Computed values

According to ωB97M-V/SMD//B3LYP-D4, the aqueous cleavage of the Ge-Ge bond of GeH3-GeH3 (a cluster model of germanium) by NH2O⁻ (explicit solvation by 3 extra waters, 1 molar etchant, direct channel, not via an adduct) (remark: this method missed its lab check; ωB97M-V's barriers for Ge and SiGe are far above those from measured etch rates) has an electronic part (gas phase) of the Gibbs activation barrier at 25 °C of 8.5 kJ/mol, a continuum solvation contribution to the Gibbs energy of activation at 25 °C of 65.4 kJ/mol, a zero-point energy contribution to the Gibbs free energy of activation at 25 °C of -6.0 kJ/mol, a thermal enthalpy contribution to the Gibbs free energy of activation at 25 °C of 1.7 kJ/mol and a ΔG‡ − ΔH‡ at 25 °C (entropic term, −TΔS‡) of 44.5 kJ/mol.

According to rev-vdW-DF2//r2SCAN+rVV10, the ligand transfer F* + AlCl(CH3)2 → CH3* + AlFCl(CH3), which hands CH3 to a top In atom (originally bonded to 6 F; already with 1 CH3 in place of as many F) on InF<sub>3</sub> (01-12) surface (surface area of 1.17 nm² per cell) (remark: not checked against measurements) has an adsorption energy before reaction (negative if bound) of -2.14 eV and a ΔE (separated reactants → separated products, most stable surface structure found) of -0.30 eV.

At the rev-vdW-DF2 level, NH<sub>3</sub> on the Ir(211) surface at a hexafluoroacetylacetonate precoverage of 1.6 nm⁻² (1.82 nm² cell, hfac: hexafluoroacetylacetonate) (remark: this method missed its lab check on clean surfaces) shows an adsorption energy ΔE<sub>ads</sub> (exothermic negative) of -1.81 eV.

According to r2SCAN-D4//ωB97X-D3(BJ), MoOCl<sub>4</sub> + HBr → MoOBrCl<sub>3</sub> + HCl (gas-phase protonolysis) (remark: the same calculation in ωB97M-V missed its lab check on activation energies) has an enthalpy barrier at 298 K with respect to the free reactants on the singlet potential energy surface of 25.7 kJ/mol.

At the ωB97M-V//r2SCAN+rVV10 level, the ligand transfer F* + GaCl3 → Cl* + GaFCl2, which hands Cl to a top Ga atom (originally bonded to 3 F and 2 O) on fluorinated β-Ga<sub>2</sub>O<sub>3</sub>(010), θ(F) = 11.6 nm⁻² (surface area of 1.37 nm² per cell) (remark: not checked against measurements; the ligand ends on another atom; the surface is metastable, as it has a lower form) shows a ΔE<sub>r</sub> from the lowest-energy bound state found to the separated products of 2.13 eV.

According to RPBE, Mg at the Ir/TiN coincidence phase boundary with (111) planes facing each other and Ti-terminated TiN (Γ = 1/1.02 atoms/nm², 16:13 interface supercell, twisted by 13.9°, TiN lattice strained 0.8% and 0.8%) (remark: the same calculation in r2SCAN missed its lab check; an idealized interface, with no sites tried inside the TiN; the conductor would break within itself first) has a Rice-Wang embrittlement energy per solute atom, signed negative for embrittlers and positive for cohesion enhancers, solute ending up on the Ir fracture surface of -0.72 eV.

According to r2SCAN+rVV10, a short-circuited RuAl/PbTiO<sub>3</sub>/RuAl (001) heterostructure with Ru-terminated RuAl and with PbTiO<sub>3</sub> in the tetragonal P4mm phase (16 cation planes thick, TiO<sub>2</sub> bottom and PbO top terminations, RuAl electrodes in the CsCl structure coherently strained to the film, atomically sharp monodomain model, upward polarization (toward the top interface)) (remark: not checked against measurements; the electrode is strained by up to 8.0%) has an internal electric field along the film normal (positive along the polarization) of -0.9 MV/cm.

According to G0W0@ωB97X-D3(BJ)//ωB97X-D3(BJ), gaseous Hf(EtCp) (name: (ethylcyclopentadienyl)hafnium) (remark: not checked against measurements) has a binding energy of occupied level 1 counted down from the HOMO, degenerate levels counted once of 5.9 eV, a binding energy of occupied level 2 counted down from the HOMO, degenerate levels counted once of 5.9 eV, a binding energy of occupied level 3 counted down from the HOMO, degenerate levels counted once of 6.3 eV, a binding energy of occupied level 4 counted down from the HOMO, degenerate levels counted once of 9.1 eV, a binding energy of occupied level 5 counted down from the HOMO, degenerate levels counted once of 9.3 eV and a binding energy of occupied level 6 counted down from the HOMO, degenerate levels counted once of 12.5 eV.

According to r2SCAN-D4/SMD//B3LYP-D4, Si–O bond cleavage in Si(OH)<sub>2</sub>F-OSiH<sub>3</sub> (a cluster model of SiO<sub>2</sub>) by HF in aqueous solution (with 1 more explicit water and 1 M etchant, adduct-forming associative path) (remark: this method missed its lab check) has a ΔG(separated reactants → reactant complex) at 25 °C of 14.1 kJ/mol, a Gibbs free energy of the first transition state (Si-F bond formation and 2 H transfers) relative to the separated reactants at 25 °C of 47.4 kJ/mol, a ΔG for forming the first intermediate, an adduct, from the separate reactants at 25 °C of 13.1 kJ/mol, a Gibbs free energy of TS2 (2 H transfers) relative to the separated reactants at 25 °C of 47.6 kJ/mol, a relative free energy at 25 °C of the adduct formed as the second intermediate, with the sum of the isolated reactants set to zero of 30.9 kJ/mol and a free energy of the product complex with respect to the isolated reactants at 25 °C of 4.1 kJ/mol.

At the r2SCAN+rVV10//rev-vdW-DF2 level, the reaction Rh(acac)(cod)* → Rh(acac)* + cod* on Rh(211) precovered with 11.2 B per nm² (1.78 nm² cell, acac: acetylacetonate, cod: 1,5-cyclooctadiene) (remark: the same calculation in rev-vdW-DF2 missed its lab check on clean surfaces' barriers; the surface itself rearranges; the barrier may be far too high, as the path may not begin at the reactant's lowest pose; DFT didn't follow the whole path; the slab's lower magnetic state isn't used) shows an activation barrier relative to the adsorbed reactant of 0.80 eV.

At the r2SCAN+rVV10 level, Co at the As position (CoAs) in alpha-arsenic(III) telluride (4i lattice site, nearest-neighbour shell of 6 Te atoms, mean separation 2.88 Å) shows a Q<sub>Bader</sub>(Co), q = 0 of 0.26 e.

At the HSE06 on r2SCAN geometries level, an interstitial Be impurity in hydrogenated silicon nitride dielectric (amorphous SiN:H, [H] = 20 at.%) (charge 0 e, most stable site in each amorphous cell, cell-averaged) (remark: not checked against measurements; the glass is a bond-switching model; the glass settled further in some cells; the guest binds to a flaw of the glass in some cells) shows an incorporation energy relative to an isolated Be atom of -4.97 eV.

According to r2SCAN+rVV10//rev-vdW-DF2, SiH<sub>4</sub>* → SiH<sub>3</sub>* + H* on Mo(321) precovered with 7.2 Cl/nm² (in-plane cell area 1.11 nm²) (remark: the same calculation in rev-vdW-DF2 missed its lab check on clean surfaces' barriers; the clean surface's value is doubtful) has an E<sub>TS</sub>(covered) − E<sub>TS</sub>(clean), both relative to the gas phase of 1.43 eV.

According to PBEsol on HSE06 geometries, an Al–F defect pair (AlZr–FO) in monoclinic zirconium oxide (defect charge +1, S = 1/2, O position (3 × Zr, d<sub>avg</sub> = 2.09 Å), ~C1 point symmetry) (remark: a lower, rearranged state exists) has a total spin population on the Al atoms of 0.00 electrons, a total spin population on the F atoms of 0.00 electrons, a total spin population on the O atoms of 1.02 electrons and a total spin population on the Zr atoms of -0.02 electrons.

At the r2SCAN+rVV10 level, a shorted capacitor of polar (Pca21) Hf0.5Zr0.5O2 (111) between Rh(111) electrodes (6 cation planes thick, ordered alloy, fcc Rh strained to fit the film, abrupt single-domain model, polarization counted from cubic fluorite, with 1 O removed for each outermost cation at its top interface, polarized away from the top interface) (remark: not checked against measurements) shows a change in electron barrier height at the top interface relative to the stoichiometric interface of -0.41 eV.

According to HISS + one-dimensional multiphonon theory with HSE06 coupling, a Ca–vacancy defect pair (CaHf–VO) in monoclinic hafnium dioxide in P2<sub>1</sub>/c, no. 14 (at the O site with 3 Hf neighbors (average distance 2.08 Å), spin moment 0 μB in the +2 charge state and 1 μB in the +1 charge state, with the +2 charge state in a metastable structure) (remark: may be a broken-symmetry spin state; one charge is never the lowest (negative U); the host also self-traps holes; from an extrapolated curve; such values missed their lab check badly, and real capture can be far faster) has a hole trapping cross-section at 300 K, direct multiphonon mechanism, trap charge +1 before capture of 1.8e-17 cm².

At the r2SCAN level, Os on Zn's site in wurtzite ZnO in P63mc (in its lowest form at each charge) (remark: not checked against measurements) shows a (+3/+2) CTL above the VBM of 0.23 eV, a dε(+3/+2)/dP, referenced to the VBM of -39 meV/GPa and a shift per unit pressure of the (+3/+2) trap depth measured from the conduction band edge, E<sub>C</sub> − E<sub>T</sub> of 49 meV/GPa.

According to LAK with a full core hole on r2SCAN geometries, an O atom (neighbours Ga at 1.90 Å (which has 4 O), Zn at 1.99 Å (4 O), Zn at 2.00 Å (5 O), In at 2.19 Å (5 O)) in amorphous indium gallium zinc oxide with an atomic ratio of In:Ga:Zn = 1:2:1 (quench 5, defect-free, rearranged to lower energy, 1 eV broadening, energies calibrated to expt. ZnO peak) (remark: such values missed their lab check; a learned potential made the glass) has an O K-edge absorption onset at a cross section of 0.25 Mb of 532.37 eV, an absorption-weighted mean photon energy ⟨E⟩ at the O K edge from 528 to 548 eV of 538.87 eV, an O K-edge XANES peak energy (peak 1 of 2) of 534.8 eV and an absorption peak position E<sub>peak</sub> at the O K edge (peak 2 of 2) of 541.3 eV.

At the HSE06+D3(BJ)//r2SCAN+rVV10 level, a 4-atom Ta nanocluster on the CH<sub>3</sub>-capped Si(111) surface, one CH<sub>3</sub> per top Si atom (lowest-energy isomer identified, without surface reaction) (remark: the same calculation in r2SCAN+rVV10 missed its lab check; includes a change of depth between the clusters; rests on an intact structure that is metastable against reacting with the surface) shows an energy required to break up into separate 2- and 2-atom clusters on the surface of 6.48 eV.

At the r2SCAN+rVV10 level, the band of the Si-O stretch of OH bonded to Hf and Si (mixed with the torsion of OH bonded to Si; 2 modes per cell) at the reacting site before the step O-H* + O-Hf(OH)3* → (O)2Hf(OH)2* + H2O (earlier: HfCl4 binds at O-H and loses Cl as HCl, then H2O replaces the grafted group's Cl with OH, releasing HCl (three times)) on amorphous SiO<sub>2</sub> with 4.1 OH/nm² (in-plane cell area of 1.5 nm²) (remark: such values missed their lab check in r2SCAN+rVV10; one small patch, and a learned potential made the glass) shows a harmonic frequency ω of the band's lowest-frequency mode of 895 1/cm, a max. harmonic freq. in the band of 919 1/cm, a harmonic wavenumber ν̃ probed by a surface-normal electric field of 895 1/cm and a harmonic frequency for in-plane polarization of 915 1/cm.

At the HSE06-D3(BJ) on r2SCAN+rVV10 geometries level, a bilayer van der Waals heterostructure of CdCl<sub>2</sub> on HfSe<sub>2</sub> in the antiparallel AbC BaC configuration (stacking notation starts at the bottom, capitals mark anions, common in-plane lattice imposed on the layers) (remark: not checked against measurements) shows an electrostatic potential offset between vacuum plateaus (top minus bottom) of 34.1 mV.

According to r2SCAN ΔSCF, an O atom (bonded to 3 Al at 1.70 to 1.86 Å; 2.7 Å from the defect's centre; 3.3 Å into the amorphous Al2O3 from the electrode's outer plane) at interstitial O (1.4 Å outside the electrode's outer plane) in a stack of W(110)–amorphous Al<sub>2</sub>O<sub>3</sub>–W(110) junction with O added at an areal density of 6.2 nm⁻² (remark: atoms' shifts narrowly missed their lab check; one small model of the interface; the stack has a lower, rebuilt form) has a XPS binding-energy shift of O 1s from the same atom's defect-free value of -0.33 eV.

According to PBEsol ΔSCF on r2SCAN geometries, Si on Al's site next to Y on Al's site in wurtzite AlN in P63mc (charge -1, atom: Y with 5 N at 2.16 to 2.94 Å and 1 Si at 2.72 Å, part of the defect) (remark: such values missed their lab check, which had only other elements) has an Y 3d core-level binding energy shift relative to substitutional Y on the Al site in charge state 0 of -1.19 eV.

According to transition-state theory on RPBE//r2SCAN+rVV10, the etch step (*N)SiF3 + HF(g) → *NH + SiF4(g) (HF breaking the last Si-N back bond; once the site has reacted with 2 HF) on β-Si<sub>3</sub>N<sub>4</sub>(0001) (F: 6.0 nm⁻², NH: 6.0 nm⁻²) (simulation cell of 1.50 nm²) (remark: r2SCAN+rVV10 missed its lab check on barriers) has a log10(r/s⁻¹) for barrier crossing per vacant site from the gas at 1 Torr and 25 °C of -16.4, a log10(r/s⁻¹) for barrier crossing per vacant site from the gas at 1 Torr and 250 °C of -8.4 and a log10(r/s⁻¹) for barrier crossing per vacant site from the gas at 1 Torr and 600 °C of -4.1.